Relaxed structures from a DFT study of Zn on Ga's site at the perfect basal screw dislocation in GaN (P63mc)

They can include metastable forms and reference structures, such as a clean host or a free molecule. Learned potentials proposed many of the starting structures, and made any amorphous part.

The defect in the dipole's cell (Ga287N288Zn, charge +1, net moment 2 μB), relaxed in r2SCAN:
576
Lattice="16.6421 -15.5336 1.5917 16.5744 15.5336 -1.592 0 0 12.7345" pbc="T T T"
N 23.269 7.443 -0.68
Ga 10.364 8.079 -0.634
N 12.206 7.448 -0.479
Ga 21.432 8.091 -0.513
N 21.436 10.044 -0.493
Ga 12.212 10.657 -0.491
N 21.43 4.874 -0.406
Ga 12.22 5.498 -0.42
N 17.738 7.457 -0.408
Ga 15.899 8.089 -0.401
N 15.899 10.04 -0.403
Ga 17.739 10.678 -0.396
Ga 21.404 2.924 -0.251
N 15.906 4.863 -0.316
Ga 17.742 5.507 -0.325
N 17.733 12.629 -0.32
Ga 15.895 13.263 -0.295
N 12.205 2.261 -0.186
N 17.728 2.273 -0.139
Ga 15.895 2.914 -0.148
N 15.93 -0.319 0.134
Ga 17.759 0.326 0.107
N 21.432 -0.326 0.179
Ga 12.241 0.316 0.18
Ga 23.239 0.337 0.248
N 3.859 2.274 0.21
Ga 29.736 2.906 0.21
N 17.77 -2.904 0.318
Ga 15.931 -2.27 0.297
N 12.246 -2.919 0.391
Ga 21.457 -2.277 0.402
N 10.43 -0.324 0.378
N 25.998 2.233 0.372
Ga 10.413 -2.27 0.536
Ga 23.305 -4.858 0.641
N 23.292 -2.907 0.601
Ga 7.607 2.902 0.559
N 7.613 4.852 0.609
Ga 26.049 5.481 0.644
N 10.404 -5.501 0.66
N 27.011 -5.502 0.93
Ga 6.7 -4.849 0.942
N 9.431 7.441 0.945
Ga 24.203 8.084 0.89
N 6.69 -2.893 0.968
Ga 27.019 -2.3 1.029
Ga 24.212 2.894 1.041
N 24.219 4.846 0.988
Ga 9.442 5.488 0.961
N 20.502 7.459 1.093
Ga 13.135 8.083 1.121
N 13.138 10.032 1.108
Ga 20.505 10.679 1.115
N 28.856 -2.931 1.203
Ga 4.853 -2.272 1.178
N 27.036 -0.38 1.151
N 9.393 2.246 1.241
N 13.147 4.858 1.195
Ga 20.503 5.511 1.188
N 14.975 7.451 1.191
Ga 18.662 8.094 1.177
N 18.664 10.044 1.187
Ga 14.976 10.672 1.191
Ga 6.643 0.349 1.321
N 18.667 4.869 1.272
Ga 14.983 5.501 1.262
N 14.973 12.623 1.28
Ga 18.658 13.266 1.28
N 4.837 -0.32 1.394
Ga 28.828 0.309 1.435
N 20.478 2.272 1.383
Ga 13.137 2.911 1.396
Ga 18.652 2.92 1.43
N 32.533 -0.32 1.462
Ga 1.147 0.327 1.485
N 14.97 2.269 1.458
N 14.996 -13.266 1.734
N 18.691 -0.317 1.724
Ga 15.002 0.321 1.708
Ga 20.517 0.336 1.734
Ga 18.678 -12.613 1.756
N 13.177 -0.323 1.787
N 28.803 2.251 1.795
Ga 4.793 2.925 1.841
N 18.697 -10.663 1.915
Ga 15.013 -10.033 1.929
N 15.009 -2.91 1.905
Ga 18.694 -2.268 1.901
N 24.248 -0.322 1.922
N 13.176 -10.681 2
Ga 20.534 -10.022 1.999
N 15.007 -8.083 1.997
Ga 18.695 -7.44 2.008
N 18.699 -5.489 1.996
Ga 15.009 -4.86 1.995
N 20.532 -2.902 2
Ga 13.171 -2.274 1.956
Ga 9.443 0.317 1.962
N 6.59 2.242 2.025
Ga 26.974 2.875 1.982
N 20.534 -8.073 2.092
Ga 13.167 -7.45 2.068
N 13.171 -5.501 2.08
Ga 20.539 -4.855 2.065
N 9.465 -8.098 2.245
N 9.463 -2.906 2.169
Ga 24.244 -2.255 2.193
N 26.989 4.832 2.2
Ga 6.663 5.489 2.19
Ga 24.235 -7.451 2.294
N 24.242 -5.494 2.258
Ga 9.472 -4.857 2.264
N 7.635 -5.494 2.512
Ga 26.078 -4.859 2.509
Ga 7.639 -2.257 2.549
N 23.27 7.443 2.503
N 26.068 -2.903 2.595
N 10.388 4.849 2.593
Ga 23.273 5.49 2.59
Ga 10.365 8.082 2.55
N 12.205 7.449 2.705
Ga 21.432 8.092 2.67
N 21.436 10.044 2.691
Ga 12.208 10.67 2.691
N 3.921 -2.902 2.769
Ga 29.779 -2.275 2.821
N 7.687 -0.312 2.76
Zn 26.043 0.317 2.813
N 23.219 2.25 2.761
Ga 10.378 2.906 2.83
N 21.433 4.873 2.778
Ga 12.219 5.498 2.763
N 17.739 7.456 2.776
Ga 15.899 8.09 2.783
N 15.9 10.04 2.781
Ga 17.739 10.679 2.787
Ga 21.412 2.923 2.935
N 15.906 4.863 2.868
Ga 17.743 5.507 2.858
N 17.734 12.63 2.864
Ga 15.896 13.266 2.888
N 29.781 -0.325 2.998
Ga 3.9 0.338 3.034
N 12.205 2.261 2.997
N 17.728 2.273 3.043
Ga 15.896 2.914 3.035
N 2.076 -0.317 3.051
Ga 31.608 0.322 3.071
N 17.755 -13.26 3.326
Ga 15.924 -12.618 3.338
N 15.932 -0.318 3.317
Ga 17.761 0.327 3.29
N 21.471 -0.314 3.37
Ga 12.24 0.316 3.364
Ga 23.294 0.355 3.428
N 3.86 2.274 3.393
Ga 29.743 2.914 3.394
N 15.937 -10.67 3.506
Ga 17.773 -10.025 3.512
N 17.771 -2.903 3.501
Ga 15.931 -2.269 3.48
N 21.464 -10.658 3.592
Ga 12.247 -10.041 3.615
N 17.771 -8.076 3.593
Ga 15.931 -7.443 3.587
N 15.935 -5.493 3.588
Ga 17.773 -4.854 3.579
N 12.246 -2.918 3.574
Ga 21.468 -2.266 3.587
N 10.43 -0.324 3.562
N 26.002 2.293 3.618
N 12.237 -8.089 3.668
Ga 21.466 -7.442 3.697
N 21.473 -5.488 3.673
Ga 12.243 -4.866 3.676
Ga 10.413 -2.27 3.719
Ga 7.607 2.902 3.742
Ga 10.398 -7.452 3.821
N 10.404 -5.5 3.843
Ga 23.311 -4.846 3.827
N 23.307 -2.887 3.79
N 7.613 4.852 3.791
Ga 26.05 5.488 3.83
N 23.303 -8.09 3.866
N 27.012 -5.497 4.113
Ga 6.7 -4.849 4.125
Ga 9.442 5.49 4.144
N 9.431 7.443 4.128
Ga 24.202 8.086 4.074
N 6.69 -2.894 4.151
Ga 27.018 -2.246 4.22
Ga 24.21 2.912 4.249
N 24.217 4.862 4.178
N 20.502 7.46 4.276
Ga 13.135 8.087 4.303
N 13.136 10.038 4.288
Ga 20.504 10.679 4.299
N 28.848 -2.911 4.384
Ga 4.853 -2.272 4.361
N 27.077 -0.3 4.445
N 9.392 2.246 4.424
N 13.147 4.859 4.379
Ga 14.983 5.502 4.446
Ga 20.503 5.512 4.371
N 14.974 7.453 4.374
Ga 18.662 8.094 4.361
N 18.664 10.044 4.37
Ga 14.976 10.675 4.374
Ga 6.643 0.349 4.504
N 18.667 4.87 4.456
N 14.973 12.624 4.463
Ga 18.658 13.267 4.464
N 4.837 -0.32 4.577
N 32.536 -0.318 4.645
Ga 28.87 0.33 4.621
N 14.97 2.269 4.641
N 20.477 2.274 4.565
Ga 13.137 2.911 4.579
Ga 18.651 2.92 4.613
Ga 1.149 0.328 4.668
N 14.999 -13.264 4.916
Ga 18.679 -12.612 4.939
N 18.697 -0.316 4.904
Ga 15.002 0.321 4.891
Ga 20.524 0.339 4.915
N 13.177 -0.323 4.97
N 28.822 2.273 4.984
Ga 4.793 2.926 5.024
N 18.698 -10.662 5.098
Ga 15.015 -10.03 5.11
N 15.009 -2.909 5.088
Ga 13.171 -2.273 5.139
Ga 18.696 -2.267 5.083
Ga 9.443 0.317 5.145
N 13.179 -10.673 5.182
Ga 20.534 -10.021 5.181
N 15.008 -8.08 5.179
Ga 13.168 -7.447 5.25
Ga 18.695 -7.439 5.191
N 18.7 -5.488 5.179
Ga 15.01 -4.859 5.178
Ga 20.54 -4.854 5.248
N 20.537 -2.9 5.18
N 24.304 -0.303 5.182
N 6.59 2.243 5.208
Ga 26.998 2.934 5.174
N 20.535 -8.072 5.274
N 13.172 -5.499 5.262
N 9.465 -8.092 5.428
N 24.245 -5.488 5.441
Ga 9.472 -4.857 5.447
N 9.463 -2.905 5.352
Ga 24.249 -2.248 5.396
N 27 4.87 5.39
Ga 6.663 5.489 5.372
Ga 24.236 -7.447 5.478
N 7.634 -5.493 5.696
Ga 26.082 -4.85 5.689
Ga 7.639 -2.257 5.732
N 23.269 7.448 5.688
Ga 10.364 8.084 5.732
N 26.075 -2.891 5.776
N 10.388 4.849 5.775
Ga 23.27 5.497 5.779
N 7.687 -0.312 5.943
N 23.203 2.249 5.946
Ga 12.219 5.5 5.946
N 12.205 7.451 5.887
Ga 21.431 8.094 5.854
N 21.435 10.046 5.875
Ga 12.21 10.67 5.875
N 3.921 -2.902 5.952
Ga 29.779 -2.27 6.005
Ga 26.057 0.339 6.001
Ga 10.378 2.906 6.013
N 21.43 4.877 5.963
Ga 17.742 5.508 6.041
N 17.738 7.457 5.959
Ga 15.898 8.091 5.966
N 15.899 10.041 5.964
Ga 17.739 10.679 5.971
N 17.734 12.63 6.047
Ga 21.403 2.928 6.122
N 15.906 4.864 6.05
Ga 15.896 13.265 6.072
N 2.076 -0.316 6.235
N 29.799 -0.321 6.191
Ga 3.901 0.338 6.218
N 12.204 2.261 6.18
N 17.727 2.273 6.225
Ga 15.895 2.914 6.217
Ga 31.619 0.325 6.26
N 17.757 -13.259 6.509
Ga 15.927 -12.617 6.522
N 15.932 -0.318 6.499
Ga 12.24 0.316 6.547
Ga 17.762 0.327 6.471
N 21.451 -0.319 6.558
Ga 23.257 0.352 6.627
N 3.86 2.274 6.577
Ga 29.753 2.919 6.582
N 15.938 -10.668 6.689
Ga 17.774 -10.025 6.695
N 17.772 -2.903 6.683
Ga 15.932 -2.269 6.663
N 10.43 -0.324 6.745
N 26.003 2.253 6.75
N 21.463 -10.657 6.774
Ga 12.259 -10.026 6.801
N 17.772 -8.075 6.776
Ga 15.932 -7.442 6.77
N 15.935 -5.492 6.771
Ga 17.774 -4.854 6.762
N 12.246 -2.918 6.758
Ga 21.464 -2.271 6.774
N 12.242 -8.079 6.852
Ga 21.465 -7.443 6.88
N 21.471 -5.489 6.856
Ga 12.244 -4.866 6.86
Ga 10.413 -2.27 6.903
Ga 7.606 2.902 6.925
N 23.303 -8.09 7.048
Ga 10.399 -7.449 7.005
N 10.404 -5.497 7.026
Ga 23.309 -4.848 7.011
N 23.302 -2.892 6.977
N 7.612 4.851 6.974
Ga 26.05 5.5 7.017
N 27.011 -5.495 7.295
Ga 6.7 -4.847 7.309
N 6.69 -2.892 7.335
Ga 9.442 5.488 7.327
N 9.431 7.441 7.31
Ga 24.201 8.09 7.259
Ga 27.022 -2.263 7.417
Ga 24.215 2.908 7.417
N 24.221 4.857 7.359
Ga 4.853 -2.271 7.545
N 20.501 7.462 7.46
Ga 13.135 8.085 7.487
Ga 18.661 8.095 7.544
N 13.137 10.034 7.472
Ga 20.504 10.68 7.483
N 28.853 -2.916 7.568
N 27.041 -0.32 7.586
N 9.392 2.246 7.607
N 13.147 4.858 7.561
N 18.665 4.871 7.639
Ga 14.983 5.502 7.629
Ga 20.501 5.514 7.556
N 14.975 7.452 7.557
N 18.663 10.045 7.554
Ga 14.975 10.674 7.557
N 14.973 12.624 7.647
Ga 18.657 13.266 7.648
Ga 6.642 0.349 7.688
N 20.471 2.274 7.75
N 4.836 -0.32 7.762
N 32.539 -0.319 7.834
Ga 28.851 0.321 7.791
N 14.97 2.269 7.824
Ga 13.137 2.911 7.762
Ga 18.647 2.921 7.797
Ga 1.151 0.328 7.854
N 15.008 -13.262 8.102
Ga 18.679 -12.612 8.123
N 18.687 -0.317 8.089
Ga 15.002 0.32 8.073
Ga 20.511 0.338 8.101
N 13.177 -0.323 8.153
N 28.814 2.265 8.159
Ga 4.793 2.925 8.209
N 18.697 -10.662 8.281
Ga 15.019 -10.028 8.296
N 15.01 -2.909 8.271
Ga 13.172 -2.273 8.322
Ga 18.693 -2.268 8.267
Ga 9.443 0.316 8.329
Ga 26.988 2.912 8.339
N 13.184 -10.67 8.368
Ga 20.534 -10.022 8.365
N 15.01 -8.079 8.364
Ga 13.17 -7.445 8.436
Ga 18.695 -7.44 8.374
N 13.172 -5.497 8.447
N 18.698 -5.489 8.363
Ga 15.01 -4.859 8.361
Ga 20.538 -4.857 8.431
N 20.531 -2.903 8.364
N 24.295 -0.31 8.366
N 6.59 2.242 8.392
N 20.535 -8.074 8.457
N 9.463 -2.905 8.536
N 9.464 -8.084 8.613
N 24.242 -5.495 8.625
Ga 9.472 -4.856 8.631
Ga 24.247 -2.256 8.581
N 26.997 4.853 8.566
Ga 6.662 5.486 8.556
Ga 24.235 -7.451 8.661
N 7.634 -5.49 8.88
Ga 26.078 -4.859 8.875
Ga 7.639 -2.257 8.916
N 23.268 7.446 8.871
Ga 10.365 8.078 8.916
N 26.069 -2.907 8.963
N 10.388 4.848 8.959
Ga 23.271 5.493 8.96
Ga 21.431 8.093 9.038
N 3.92 -2.902 9.136
N 7.687 -0.312 9.127
N 23.2 2.243 9.122
N 21.43 4.876 9.145
Ga 12.22 5.497 9.13
N 12.206 7.447 9.071
N 17.738 7.457 9.143
Ga 15.898 8.09 9.15
N 15.899 10.04 9.148
N 21.435 10.045 9.058
Ga 12.209 10.664 9.059
Ga 29.778 -2.274 9.189
Ga 26.047 0.321 9.18
Ga 10.378 2.905 9.197
N 15.905 4.863 9.234
Ga 17.741 5.508 9.225
Ga 17.738 10.679 9.155
N 17.732 12.63 9.231
Ga 21.402 2.926 9.302
Ga 15.894 13.264 9.256
N 2.075 -0.317 9.422
N 29.783 -0.324 9.367
Ga 3.9 0.338 9.403
Ga 31.608 0.322 9.441
N 12.205 2.261 9.364
N 17.725 2.273 9.41
Ga 15.894 2.914 9.401
N 17.759 -13.26 9.694
Ga 15.93 -12.617 9.709
N 15.928 -0.319 9.683
N 21.444 -0.322 9.739
Ga 12.241 0.315 9.731
Ga 17.756 0.327 9.655
Ga 15.93 -2.269 9.847
Ga 23.25 0.348 9.81
N 3.86 2.274 9.761
Ga 29.744 2.913 9.762
N 15.939 -10.669 9.875
Ga 17.775 -10.025 9.88
Ga 17.773 -4.856 9.946
N 12.246 -2.917 9.942
N 17.769 -2.904 9.867
N 10.43 -0.324 9.929
N 25.998 2.244 9.921
N 21.462 -10.659 9.958
Ga 12.254 -10.031 9.983
N 12.24 -8.082 10.035
N 17.772 -8.076 9.96
Ga 15.932 -7.442 9.955
N 15.934 -5.492 9.955
N 21.468 -5.493 10.039
Ga 12.245 -4.865 10.045
Ga 21.459 -2.274 9.956
Ga 21.464 -7.446 10.064
Ga 10.413 -2.27 10.087
Ga 7.606 2.901 10.109
N 23.302 -8.094 10.231
Ga 10.4 -7.448 10.19
N 10.405 -5.497 10.211
Ga 23.306 -4.854 10.194
N 23.295 -2.899 10.158
N 7.612 4.851 10.159
Ga 26.05 5.491 10.195
Ga 24.202 8.087 10.442
N 27.012 -5.504 10.478
Ga 6.7 -4.847 10.494
N 6.69 -2.892 10.519
N 24.22 4.852 10.54
Ga 9.442 5.487 10.511
N 9.431 7.44 10.495
Ga 27.018 -2.275 10.598
Ga 24.212 2.903 10.592
N 20.501 7.461 10.644
Ga 4.853 -2.271 10.729
N 13.147 4.858 10.746
Ga 20.501 5.513 10.739
N 14.975 7.451 10.741
Ga 13.135 8.082 10.67
Ga 18.661 8.094 10.728
N 13.137 10.031 10.655
N 18.663 10.045 10.738
Ga 14.975 10.672 10.741
Ga 20.504 10.679 10.667
N 28.851 -2.922 10.752
N 27.033 -0.331 10.756
N 9.393 2.246 10.791
N 18.665 4.871 10.823
Ga 14.983 5.501 10.813
N 14.971 12.623 10.831
Ga 18.657 13.266 10.831
N 4.837 -0.32 10.945
Ga 6.643 0.349 10.872
N 20.47 2.273 10.932
Ga 13.137 2.911 10.946
N 32.529 -0.32 11.018
Ga 1.145 0.327 11.038
Ga 28.841 0.314 10.972
N 14.97 2.269 11.009
Ga 18.647 2.921 10.98
N 15.002 -13.264 11.284
Ga 18.679 -12.613 11.308
N 13.177 -0.323 11.338
N 18.681 -0.318 11.271
Ga 15.001 0.32 11.259
Ga 20.504 0.336 11.281
N 28.808 2.257 11.341
Ga 4.793 2.925 11.393
N 18.697 -10.663 11.467
Ga 15.016 -10.031 11.48
Ga 20.534 -10.023 11.549
N 15.009 -8.081 11.547
N 18.696 -5.49 11.547
Ga 15.01 -4.86 11.546
N 15.009 -2.909 11.456
N 20.527 -2.907 11.547
Ga 13.171 -2.274 11.507
Ga 18.69 -2.269 11.451
N 24.286 -0.317 11.535
Ga 9.443 0.316 11.512
Ga 26.982 2.904 11.519
N 13.18 -10.675 11.551
N 20.534 -8.075 11.642
Ga 13.169 -7.448 11.62
Ga 18.694 -7.441 11.559
N 13.172 -5.499 11.631
Ga 20.536 -4.859 11.615
N 6.59 2.242 11.576
N 9.463 -2.905 11.72
N 26.994 4.846 11.747
Ga 6.662 5.487 11.741
N 9.465 -8.091 11.795
Ga 24.233 -7.456 11.844
N 24.239 -5.503 11.806
Ga 9.472 -4.857 11.815
Ga 24.241 -2.264 11.758
N 7.634 -5.492 12.063
Ga 26.075 -4.87 12.055
N 26.062 -2.923 12.139
Ga 7.639 -2.257 12.1
N 10.388 4.849 12.144
Ga 23.272 5.489 12.142
N 3.92 -2.902 12.32
N 7.687 -0.312 12.311
N 23.2 2.238 12.303
Ga 29.775 -2.279 12.372
Ga 26.031 0.309 12.358
Ga 10.378 2.906 12.381
N 2.075 -0.317 12.603
N 29.77 -0.329 12.552
Ga 3.9 0.338 12.586
Ga 31.602 0.321 12.628
N 17.755 -13.261 12.878
Ga 15.924 -12.619 12.891
N 15.937 -10.671 13.058
N 21.463 -10.659 13.143
Ga 17.773 -10.026 13.064
N 17.771 -8.077 13.145
Ga 15.931 -7.444 13.139
N 15.934 -5.493 13.139
Ga 17.773 -4.855 13.13
Ga 12.251 -10.037 13.166
N 12.24 -8.087 13.219
Ga 21.463 -7.446 13.248
N 21.467 -5.494 13.224
Ga 12.244 -4.867 13.228
N 23.302 -8.093 13.417
Ga 10.399 -7.453 13.373
